First-principles data

We ran r2SCAN on SrSi/Si (100), with segregated Pt and found that its interface energy is 0.07 J/m².
We ran r2SCAN on Sc3CoC4 on 4H-SiC(0001) and found that its interface energy is 1.41 J/m².
We ran r²SCAN with HSE06 band edges on Ti/diamond (111) (remark: this method failed its lab check) and found that its electron barrier is 4.11 eV and its hole barrier is 1.18 eV.
When SrSnO₃ (001) deposited on Sr₂Ta₂O₇ (010) is calculated with r²SCAN+rVV10, the work of separation is 1.14 J/m², the shortest distance across is 2.40 Å and the interface dipole is 0.14 eV.
When a crystalline HfZr electrode on Al₂O₃, interfacial oxygen 7 nm⁻² is calculated with r2SCAN (remark: a learned potential made the glass; this method failed its lab check), the effective work function is 3.500 eV.
We ran r²SCAN+rVV10 with HSE06 band edges on the SrHCl (001)/ZnGa₂O₄ (100) interface and found that its valence offset (film less substrate) is 1.09 eV and its conduction offset (film less substrate) is 1.72 eV.
When ThRh₃ (100) deposited on AlNbO₄ (001) is calculated with r²SCAN+rVV10, the shortest distance across is 2.15 Å and the interface dipole is 0.61 eV.
When PtTe2 on ZrNI is calculated with HSE06 with r²SCAN's spin-orbit shift, the calculated lower sheet's gap is 1.168 eV and the calculated upper sheet's gap is 0.646 eV.
We ran r²SCAN+rVV10 with HSE06 band edges on the ML WSi₂N₄/Al (111) interface (remark: this method failed a lab check: a barrier's change between two contacts, against spectra) and found that its electron barrier is 0.80 eV and its hole barrier is 1.895 eV.
We ran r²SCAN with hybrid band edges on Hf₀.₇Ga₀.₃O₁.₃₅N₀.₃₄ on top of 4H-SiC (remark: a learned potential made the glass; this method failed a lab check: barrier for electrons) and found that its electron barrier is 0.26 eV.
We ran HSE06 on Si(001)/NiSi(212) heterointerface with Sb atoms occupying Si sites (2D concentration of 1.69×10¹⁴ atoms per cm²) (remark: a lone dopant may differ; an idealized interface; the same calculation in r2SCAN failed its lab check) and found that its shift of the electron barrier (doped less clean) is -0.21 eV.
We ran r²SCAN+rVV10 with HSE06 band edges on the BaSrTi₂O₆ (100) [perovskite (110)]/BiAlO₃ (112̄0) interface and found that its valence offset (film less substrate) is -0.11 eV.
We ran r²SCAN+rVV10 with HSE06 band edges on the Ti₅Te₄ (100)/SiS₂ (110) contact (remark: this method failed a lab check: a barrier's change between two metals on one substrate) and found that its electron barrier is 0.57 eV and its hole barrier is 3.31 eV.
When P-421c Pd4Se(001) on Fm-3m LaSb(100) is calculated with r²SCAN+rVV10, the work of separation is 2.39 J/m², the shortest distance across is 2.53 Å and the contact potential is 0.84 eV.
When FeAl₆ (111) deposited on Si₂CN₄ (100) is calculated with r²SCAN+rVV10 (remark: this method failed a lab check: work of separation), the work of separation is 1.49 J/m².
We ran r²SCAN+rVV10 with HSE06 band edges on the PrOCl (001)/NaYS₂ (101̄4) interface (remark: 4f levels left out) and found that its valence offset (film less substrate) is -1.62 eV and its conduction offset (film less substrate) is 1.09 eV.
We ran r²SCAN with HSE06 band edges on MoN/InAs (100) (remark: this method failed a lab check: a barrier's change between two contacts on one III–V crystal; this method failed a lab check: a barrier's change between two nitrides or other such compounds on Si or Ge) and found that its electron barrier is -0.67 eV and its hole barrier is 0.92 eV.
We ran r2SCAN on N substituting for Si at the type-B NiSi₂(111)/Si(111) interface (2D concentration of 1.95×10¹⁴ atoms per cm²) (remark: another sort of site lies lower; an idealized interface; this method failed its lab check) and found that its energy relative to the main interface site (in place of Si, in the first atomic layer of Si) is 0.19 eV, its energy relative to the main interface site (as an interstitial, in the interior of NiSi2) is 0.04 eV and its energy relative to the main interface site (in place of Si, in the interior of NiSi2) is 0.83 eV.
We ran r2SCAN on Mo₅Si₃/Si (111), with segregated P and found that its interface energy is 1.13 J/m².
When a largely disordered AuLu electrode on Al₂O₃, interfacial oxygen 2 nm⁻² is calculated with r2SCAN (remark: a learned potential made the glass; this method failed its lab check), the effective work function is 3.216 eV.
We ran r²SCAN+rVV10 on Ga (100) deposited on GeSe (100) and found that its shortest distance across is 2.77 Å and its interface dipole is 0.11 eV.
When P4/mbm YB4(100) on P42/mbc PdSe(100) is calculated with r²SCAN+rVV10 with HSE06 band edges (remark: this method failed a lab check: a barrier's change between two metals on one substrate), the electron barrier is 0.14 eV and the hole barrier is 0.77 eV.
When YF₃ (010) deposited on TiC (100) is calculated with r²SCAN+rVV10 (remark: this method missed its lab check), the static permittivity of the film's bulk crystal along the normal is 8.93 and the electronic permittivity of the film's bulk crystal along the normal is 2.59.
When Ti₅Si₃/ZnSe (001) is calculated with r2SCAN, the interface energy is 0.39 J/m².